r²SCAN+rVV10 gives S3Sn2Te in C2/m, #12 a C11 of 24.9 GPa, a C12 of 12.1 GPa, a C13 of 12.5 GPa, a C22 of 114 GPa, a C23 of 31.4 GPa and a C33 of 113 GPa.

r²SCAN gives GaHf4Si3 in Pmm2, #25 a C11 of 222 GPa, a C12 of 124 GPa, a C13 of 84.2 GPa, a C22 of 263 GPa, a C23 of 73.2 GPa and a C33 of 336 GPa.

r²SCAN+U+rVV10 gives C7H10CoN2O11 in P-1, #2 a C45 of 7.3 GPa, a C46 of -4.0 GPa and a C56 of -0.7 GPa.

r²SCAN predicts that zincblende cadmium monosulfide has a C11 of 72.7 GPa, a C12 of 54.3 GPa and a C44 of 25.8 GPa.

r²SCAN predicts that Ga3Ge2IrScY2 in Amm2, #38 has a C44 of 56.5 GPa, a C55 of 87.0 GPa and a C66 of 91.0 GPa.

r²SCAN gives Ca6Mg5Al2Si11O36 in P1 a C44 of 73.6 GPa, a C55 of 72.9 GPa, a C66 of 65.1 GPa, a C14 of -7.0 GPa, a C15 of -16.8 GPa and a C16 of 5.3 GPa.

r²SCAN predicts that C3Ga3Mo4Zr2 in C2/c, #15 has a C11 of 321 GPa, a C12 of 81.0 GPa, a C13 of 130 GPa, a C22 of 306 GPa, a C23 of 134 GPa and a C33 of 321 GPa.

r²SCAN+rVV10 gives BaNiSr3 in I4mm, #107 a C11 of 30.4 GPa, a C12 of 10.0 GPa, a C13 of 8.2 GPa, a C33 of 21.7 GPa, a C44 of 10.1 GPa and a C66 of 12.0 GPa.

r²SCAN gives Y5W2C7 in Cmmm a C44 of 125 GPa, a C55 of 49.1 GPa and a C66 of 71.7 GPa.

r²SCAN predicts that Ta4GaC2As in P-6m2 has a C11 of 352 GPa, a C12 of 110 GPa, a C13 of 173 GPa, a C33 of 333 GPa and a C44 of 174 GPa.

r²SCAN gives B2Nb2W3 in C2/m, #12 a C46 of -12.3 GPa.

r²SCAN predicts that Ba2AgSi3 in Fddd has a C44 of 31.6 GPa, a C55 of 32.7 GPa and a C66 of 49.2 GPa.